Calculations on Na2Se2 (P63/mmc) with r²SCAN yield a clamped-ion dielectric permittivity ε(∞) of 5.05.
Calculations on orthorhombic PtKCsP2 (Cmcm, #63) with r²SCAN yield a clamped-ion dielectric permittivity ε(∞) of 7.18.
With r²SCAN, we obtain for rhombohedral PaNaO3 (R3c, #161) a clamped-ion dielectric permittivity ε(∞) of 4.15.
Calculations on rhombohedral SnCaTe2 (R-3m, #166) with r²SCAN yield a clamped-ion dielectric permittivity ε(∞) of 10.88.
With r²SCAN, we obtain for trigonal Tl2SeO3 (thallous selenite) (P-3, #147) a clamped-ion dielectric permittivity ε(∞) of 4.59.
Calculations on cubic AlLuF6 (Pn-3, #201) with r²SCAN yield a clamped-ion dielectric permittivity ε(∞) of 1.95, a min ω_opt(Γ) of 53 1/cm and a highest zone-centre vibrational frequency including the LO shift of 712 1/cm.
With r²SCAN, we obtain for monoclinic NbO4Cl (C2, #5) a clamped-ion dielectric permittivity ε(∞) of 4.21.
Calculations on β-strontium carbodiimide with r²SCAN yield a clamped-ion dielectric permittivity ε(∞) of 3.02, a min ω_opt(Γ) of 205 1/cm and a highest zone-centre vibrational frequency including the LO shift of 2187 1/cm.
Calculations on monoclinic Zr2ScO5Br (P21/m, #11) with HSE06+D3 yield a clamped-ion dielectric permittivity ε(∞) of 4.24, a min ω_opt(Γ) of 36 1/cm, a highest zone-centre vibrational frequency including the LO shift of 759 1/cm and a lowest principal static relative permittivity of 8.48.
Calculations on rhombohedral CaCs4F6 (R-3m, #166) with r²SCAN yield a clamped-ion dielectric permittivity ε(∞) of 2.16, a min. optical phonon freq. of -64 1/cm and a frequency of the highest phonon mode of 394 1/cm.
With r²SCAN, we obtain for orthorhombic AlNaSiS4 (I222, #23) a clamped-ion dielectric permittivity ε(∞) of 3.83, a min ω_opt(Γ) of 48 1/cm, a highest zone-centre vibrational frequency including the LO shift of 583 1/cm and an average frequency of the IR-active modes of 68 1/cm.
With r²SCAN, we obtain for orthorhombic Ba2GeS4 (Pnma, #62) a clamped-ion dielectric permittivity ε(∞) of 4.94.